- Ru(0001) (clean surface), reaction Hf(NMe2)4 → Hf(NMe2)3* + NMe2* (Hf(NMe2)4 = tetrakis(dimethylamido)hafnium) at a full inhibitor layer of 1-hexene (bound by BuCHCH2 → C6H11* + ½ H2; 4.4 per nm²), 1.57 nm² cell, gas at 10 Pa: transition-state theory on rev-vdW-DF2//r²SCAN+rVV10 (remark: not checked against measurements; from a constrained structure, not a true saddle; the final products' energy is unknown; with estimated vibrations) log10 of the net rate per site in s⁻¹ at 150 °C, ignoring competing reactions -55.5, log10 of the net rate per site in s⁻¹ at 250 °C, ignoring competing reactions -46.1, log10 of the net rate per site in s⁻¹ at 350 °C, ignoring competing reactions -39.8
- W(110) (clean surface), MoCl5 adsorbed on a full inhibitor layer of pinacolborane (bound by HBpin → BC6H12O2* + ½ H2; 2.7 per nm²), 1.48 nm² cell: transition-state theory on optB88-vdW//r²SCAN+rVV10 (remark: not checked against measurements; each molecule is taken to wait as the bound ion; it binds more strongly between the inhibitors; the adsorbed precursor is ionized, so this holds only at about one per cell; with estimated vibrations) Arrhenius E_des for intact molecular desorption at 400 °C 1.92 eV, log10(k_des/s⁻¹) for molecular desorption at 250 °C -1.7, log10(k_des/s⁻¹) for molecular desorption at 400 °C 2.5, log10(k_des/s⁻¹) for molecular desorption at 550 °C 5.1
- Cu(111) (clean surface), reaction Ru(tmm)(CO)3 → Ru(CO)3* + tmm* (Ru(tmm)(CO)3 = tricarbonyl(trimethylenemethane)ruthenium), 0.88 nm² cell: rev-vdW-DF2//r²SCAN+rVV10 (remark: r2SCAN+rVV10 missed its lab check on barriers; crowded by its periodic images; the saddle covers only part of the step; the saddle may be that of another motion) apparent barrier (transition state vs. separated reactants) 0.00 eV, highest energy barrier from a minimum lying on the path itself 0.54 eV
- bare Ir(111), bis(ethylcyclopentadienyl)ruthenium adsorbed on a full inhibitor layer of aniline (bound by aniline → aniline*; 1.3 per nm²), less one molecule per cell,, 1.59 nm² cell: r²SCAN+rVV10 (remark: not checked against measurements) ΔE_ads for the molecularly adsorbed state (negative = stable) -1.35 eV
- Co(0001) (clean surface), reaction Ru(EtCp)(NC4H4) → Ru(EtCp)* + NC4H4* (Ru(EtCp)(NC4H4) = (ethylcyclopentadienyl)(pyrrolyl)ruthenium), 0.84 nm² cell, gas at 10 Pa: transition-state theory on r²SCAN+rVV10 (remark: this method missed its lab check on sticking probabilities; crowded by its periodic images; from a constrained structure, not a true saddle; the adsorbed molecule has a nearly broken bond; with estimated vibrations) log10 of the pre-exponential factor for the reaction from the adsorbed state in s⁻¹ at 250 °C 12.9, log10 of the rate constant from the adsorbed state in s⁻¹ at 250 °C 6.0
- Mo(110) (clean surface), reaction [C6H13S]* + MoCl5 → Cl* + [C6H13S]MoCl4* at a full inhibitor layer of hexanethiol (bound by HexSH → C6H13S* + ½ H2; 5.9 per nm²), less one molecule per cell,, 1.54 nm² cell, gas at 10 Pa: transition-state theory on optB88-vdW//r²SCAN+rVV10 (remark: not checked against measurements; from a constrained structure, not a true saddle; the adsorbed precursor is ionized, so this holds only at about one per cell; the reference layer relaxed to a lower form; the top may be a constrained point on the way into the layer; with estimated vibrations) log10 of the rate constant from the adsorbed state in s⁻¹ at 400 °C 4.1
- hydroxylated rutile SnO2(110), with 4.7 terminal OH and 4.7 bridging OH per nm², reaction Ru(dmbd)(CO)3 → Ru(dmbd)(CO)2* + CO (Ru(dmbd)(CO)3 = tricarbonyl(2,3-dimethylbutadiene)ruthenium), 1.29 nm² cell: optB88-vdW//r²SCAN+rVV10 (remark: r2SCAN+rVV10 missed its lab check on barriers; sensitive to the slab's thickness) activation energy Ea referenced to the adsorbed state 1.21 eV, apparent barrier (transition state vs. separated reactants) 0.43 eV
- amorphous HfO2 with no terminating surface groups, reaction Mo(CO)6 → MoC6O6* (in which its C bonds to the surface's O), 1.19 nm² cell, gas at 10 Pa: transition-state theory on HSE06-D3(BJ)//r²SCAN+rVV10 (remark: r2SCAN+rVV10 missed its lab check on sticking probabilities; one patch of a glass that a learned potential made) log10 of the rate constant from the adsorbed state in s⁻¹ at 250 °C 7.7
- amorphous SiO2 with 4.1×10¹⁴ OH/cm², (ethylcyclopentadienyl)(pyrrolyl)ruthenium adsorbed on a full inhibitor layer of (dimethylamino)trimethylsilane (bound by SiMe3(NMe2) + H* → SiC3H9* + C2H7N; 2.8 per nm²), less one molecule per cell,, 1.45 nm² cell: r²SCAN+rVV10 (remark: one patch of a glass that a learned potential made; the slab has a lower form) nearest-neighbor distance from the molecule's C to inhibitor H 2.56 Å, precursor Ru height above the top non-hydrogen atom of the undisturbed layer 0.8 Å, net QTAIM (Bader) charge of the adsorbed species 0.01 e
- β-Si3N4(0001) surface terminated with 6.0 Si-H and 6.0 NH groups per nm², tetrakis(dimethylamido)hafnium adsorbed, 1.50 nm² cell: optB88-vdW//r²SCAN+rVV10 (remark: not checked against measurements) ΔE_ads for the molecularly adsorbed state (negative = stable) -0.96 eV
- pristine (100) surface of TiN, reaction Mo(CO)6 → Mo(CO)5* + CO* at a full inhibitor layer of methanesulfonic acid (bound by MeSO3H → CH3SO3* + ½ H2; 5.6 per nm²), less one molecule per cell,, 1.78 nm² cell: r²SCAN+rVV10 (remark: not checked against measurements; a surface atom is drawn up, over an unknown barrier; from a constrained structure, not a true saddle; its electronic state is in doubt) apparent barrier (transition state vs. separated reactants) 3.25 eV, activation energy Ea referenced to the adsorbed state 4.10 eV, shift of the transition-state energy by the inhibitor, inhibited less uninhibited surface, each at its best site 4.33 eV
- O-Ru(C5H5)*-bearing amorphous TiO2 (4.1 OH per nm²) from O-H* + Ru(C5H5)2 → O-Ru(C5H5)* + C5H6, reaction Ru(C5H5)* + H2 → RuH(C5H5)* + H* (with that H on an atom that held the fragment), 1.46 nm² cell: r²SCAN+rVV10 (remark: not checked against measurements; one patch of a glass that a learned potential made; the path runs on past a lower product) reaction energy before product desorption, relative to the separated reactants 0.19 eV
- OH-terminated a-WO3 (4.1 OH/nm²) as a model for tungsten native oxide, MoCl5 adsorbed on a full inhibitor layer of 3-hexyne (bound by hexyne + H* → C6H11*; 2.7 per nm²), less one molecule per cell,, 1.46 nm² cell: transition-state theory on optB88-vdW//r²SCAN+rVV10 (remark: not checked against measurements; one patch of a glass that a learned potential made; with estimated vibrations) Arrhenius E_des for intact molecular desorption at 400 °C 0.96 eV, log10(k_des/s⁻¹) for molecular desorption at 250 °C 8.8, log10(k_des/s⁻¹) for molecular desorption at 400 °C 10.9, log10(k_des/s⁻¹) for molecular desorption at 550 °C 12.2
- bare Pt(111), reaction C2H3O2* + H2 → AcOH + H* at a full inhibitor layer of acetic acid (bound by AcOH → C2H3O2* + ½ H2; 7.2 per nm²), 1.67 nm² cell: RPBE//r²SCAN+rVV10 (remark: r2SCAN+rVV10 missed its lab check on layers' densities and losses) apparent barrier (transition state vs. separated reactants) 0.59 eV, highest energy barrier from a minimum lying on the path itself 0.17 eV, reaction energy before product desorption, relative to the separated reactants -0.62 eV, overall reaction energy, separated reactants to separated products -1.45 eV, gaseous product desorption energy -0.83 eV
- Si(100) (2×1) reconstructed surface with every dimer atom capped by one H, reaction Si-H* + Mo(NtBu)2(NMe2)2 → Si-(Mo(NtBu)2(NMe2)2·H)* (Mo(NtBu)2(NMe2)2 = bis(tert-butylimido)bis(dimethylamido)molybdenum), 2.36 nm² cell, gas at 10 Pa: transition-state theory on rev-vdW-DF2//r²SCAN+rVV10 (remark: this method missed its lab check on sticking probabilities; the product can fall back, so it assumes a further step that takes 1 s; with estimated vibrations) log10 of the net rate per site in s⁻¹ at 150 °C, ignoring competing reactions -13.1, log10 of the net rate per site in s⁻¹ at 250 °C, ignoring competing reactions -13.5, log10 of the net rate per site in s⁻¹ at 350 °C, ignoring competing reactions -13.8, log10 of the net rate per site in s⁻¹ at 450 °C, ignoring competing reactions -14.0
- distorted cubic TaN(100), bare, tetrakis(dimethylamido)hafnium adsorbed on a full inhibitor layer of aniline (bound by aniline → C6H6N* + ½ H2; 3.9 per nm²), 1.54 nm² cell: optB88-vdW//r²SCAN+rVV10 (remark: not checked against measurements; its electronic state is in doubt; the ideal slab's distortion is peculiar to this cell) ΔE_ads for the molecularly adsorbed state (negative = stable) -0.97 eV